First-principles data

Task: estimate the r²SCAN result for Br_Te (site 2 of 5) in SnGeSb₂Te₅ [Cm, no. 8] (sublattice concentration 1/20).
Answer: a 13.72 angstrom, b 6.215 angstrom, unit-cell parameter c 9.738 angstrom, ⟨dNN⟩ (dopant site, 4-fold coordination) 3.166 angstrom and volume change per atom 0.381 %

Q: What does GGA-PBEsol give for MoRuSi [F4̄3m, no. 216]?
A: The calculated electronic band gap is 0.00 eV.

Task: estimate the GGA-PBE result for the (100) face of D022 ZrAl₃ (7.9 Å slab).
Answer: electronic DOS in a window of about ±0.2 eV centered on the Fermi energy 0.682 states/eV per atom

Q: What does GGA-PBEsol give for Zn_Ni in CoNiAl₃ [R3m, no. 160] (dopant: Zn, 25%)?
A: The a is 2.752 angstrom, the unit-cell parameter c is 30.85 angstrom, the ⟨dNN⟩ (dopant site, 12-fold coordination) is 2.667 angstrom and the volume change per atom is 1.641 %.

Q: What does GGA-PBEsol give for the (010) face of TiIrSi₂ [Pmc2₁, no. 26] (9.3 Å slab)?
A: The electronic DOS in a window of about ±0.2 eV centered on the Fermi energy is 0.702 states/eV per atom.

Task: estimate the r²SCAN result for Pb substituting for Ba in cubic perovskite BaRuO3 [Pm-3m] (1 in 7) (remark: doubtful: it includes the strain energy of another functional's geometry).
Answer: energy of substitution 4.54 eV

Q: What does GGA-PBE give for GaBAl₆N₈ [Cm, no. 8] (remark: doubtful)?
A: The harmonic mean of the directional hole effective masses is 0.898 m_e.

Q: What does GGA-PBEsol give for the (100) face of Ga₃PBi₂ [Imm2, no. 44] (4.2 Å slab)?
A: The ionization potential is 4.69 eV.